Crystal	Space group	System	Theory	Remark	Result
(0001) surface of β-Si3N4 with 6.0 OH and 6.0 NH groups per square nanometre	-	reaction O-H* + HfCp(OMe)3 → O-Hf(OMe)3* + CpH (HfCp(OMe)3 = (cyclopentadienyl)trimethoxohafnium), supercell area of 1.50 nm²	HSE06-D3(BJ)//r2SCAN+rVV10	not checked against measurements; the slab has a lower form	reaction energy to the adsorbed products, relative to the separated reactants -0.82 eV; E(separated products) − E(separated reactants) -0.52 eV; energy of the separated products relative to the separated reactants, with surface annealing -0.70 eV; gaseous product desorption energy 0.30 eV
silicon (space group Fd-3m) substitutionally doped with arsenic to 7.7×10²⁰ atoms/cm³ (1.56 atomic percent)	-	without spin-orbit coupling, periodic arrangement of neutral dopant atoms, undoped bulk r2SCAN cell dimensions	HSE06 on r2SCAN geometries	not checked against measurements	VBM energy of the doped crystal relative to the pristine VBM, after alignment at the host cores -0.048 eV; valence-band-edge spectral weight after doping 99 %; fraction of the valence band edge state on arsenic 1.6 %; ΔE_C on doping (host-core aligned) -0.076 eV; CBM spectral weight 94 %; As contribution to the conduction band minimum 4.3 %
aqueous conversion of [VO2Cl2]⁻ (tetrahedral, singlet) to [VO2Cl2(H2O)2]⁻ (octahedral, singlet)	-	H₂O(l) used to balance the equation	r2SCAN-D4/SMD//B3LYP-D4 with no outer waters	not checked against measurements	change in standard Gibbs free energy at 25 °C 34.3 kJ/mol
C substituting for Si at the Σ11 (113)[1-10] symmetric tilt grain boundary in fluorite CoSi2	-	2.13 solute atoms per nm²	r2SCAN	-	d_min(C-Si) 1.89 Å; d_min(C-Co) 2.12 Å; expansion normal to the boundary relative to the clean boundary -0.13 Å
HfZrO4	Pc	interstitial O next to interstitial O, polar orthorhombic phase, Hf and Zr in alternate (001) planes, charge +1, spin 1/2, about C1 symmetry, nucleus: O with 1 O at 1.32 Å, 2 Hf at 2.15 to 2.20 Å and 1 Zr at 2.82 Å, part of the defect, 1.32 Å from the atom with the most spin	PBEsol on HSE06 geometries	this charge is never the stable one	¹⁷O Fermi contact term -12.0 MHz; b(¹⁷O) in A∥ = a + 2b -43.9 MHz; oxygen-17 quadrupole coupling constant (QCC) -14.3 MHz; integrated spin magnetization in the atom's Voronoi volume 0.251 electrons
the gas-phase reaction MoOF4 + Si(NH2)(OSiH3)3 → MoO(NH2)F3 + SiF(OSiH3)3	-	second reactant: a molecular model of an amino group on oxide; surface modeled: silicon oxynitride	r2SCAN-D4//ωB97X-D3(BJ)	not checked against measurements	singlet TS enthalpy relative to isolated reactants (T = 298 K) -12.0 kJ/mol
(2×2)-O_fcc/Ir(111) at θ_O = 0.25	-	N atom (bonded to N) of intact adsorbed N2, surface coverage 0.98 nm⁻²	RPBE ΔSCF on r2SCAN+rVV10 geometries	-	BE(N 1s) relative to the Fermi edge with single-line experimental calibration 398.84 eV
amorphous In-Ga-Zn oxide (In:Ga:Zn = 3:2:1)	-	In atom (neighbours O at 2.16, 2.17, 2.18, 2.20, 2.22 and 2.31 Å; nearest metal Zn at 3.20 Å; 4.37 Å from the defect) at an O vacancy (charge +1; the missing O was bonded to 2 In and 1 Ga; nearest metals In at 1.8 Å, In at 2.1 Å, Ga at 2.3 Å, In at 3.0 Å and Ga at 3.4 Å)	r2SCAN	not checked against measurements; a learned potential made the glass; it may ionize in a larger cell; this method's Ga and In couplings were 30 to 70% too small in two measured radicals; the isotropic part lacks core polarization; this form is never the stable one in HSE06	a_iso(¹¹⁵In) 92.7 MHz; A_min(¹¹⁵In) (hyperfine principal value of smallest magnitude) 92.2 MHz; principal hyperfine parameter A_ii of ¹¹⁵In (second largest in magnitude) 92.5 MHz; ¹¹⁵In A-tensor principal value (largest by absolute value) 93.5 MHz
wurtzite-type GaN with lithium substituted on 12.5% and phosphorus on 12.5% of the cation sites	-	0 GPa, Ga36Li6P6N48 quasirandom supercell, single configuration	PBEsol	not checked against measurements	electromechanical coupling factor kt² 0.3 %
interstitial H near the interface of nitrided SiO2 on 4H-SiC(11-20)	-	depth of 3.8 Å in amorphous SiO2 from interface 2, 1 N neighbor(s) in charge state +1, 1 Si neighbor(s) in charge state -1	TASK	one site in one model; its depth differs with its charge; the same calculation in HSE06 missed its lab check	(+1/-1) charge transition level above the VBM of 4H-SiC 2.15 eV
CH4/Cu(111) adsorption system	-	-	RPBE//rev-vdW-DF2	the same calculation in rev-vdW-DF2 missed its lab check	chemisorption or physisorption energy (negative if bound) 0.09 eV
pair of neutral Ar and Re atoms in vacuum	-	lowest electronic state found, interaction energy divided by the bare nuclear Coulomb repulsion	scalar-relativistic r2SCAN	not checked against measurements; lacks spin-orbit coupling, which matters here	V(r)/[Z₁Z₂e²/(4πε₀r)] at a separation of 1 Å 0.00728; V(r)/[Z₁Z₂e²/(4πε₀r)] at a separation of 1.1 Å 0.00519; V(r)/[Z₁Z₂e²/(4πε₀r)] at a separation of 1.2 Å 0.00373; V(r)/[Z₁Z₂e²/(4πε₀r)] at a separation of 1.3 Å 0.00269; V(r)/[Z₁Z₂e²/(4πε₀r)] at a separation of 1.4 Å 0.00194; V(r)/[Z₁Z₂e²/(4πε₀r)] at a separation of 1.5 Å 0.00140